Simulation summary

Calculations on trigonal CdZn5S2Se4 (space group P3m1, No. 156) with HSE06 hybrid DFT yield a theoretical largest energy gap near the Fermi level of 2.330 eV and a theoretical occupied-unoccupied gap of 2.330 eV.
Calculations on cubic RhPtGe (space group F-43m, No. 216) with PET-OMat-S (machine-learned potential) yield a frequency of the lowest Γ-point optical mode (negative values denote imaginary frequencies) of 173.5 cm⁻¹.